Simulation summary

| Compound | Symmetry | Theory | Mean distance between the arsenic site and the 4 closest atoms [angstrom] |
|---|---|---|---|
| monoclinic In2GaAlAs4 | Cm | r2SCAN meta-GGA | 2.553 |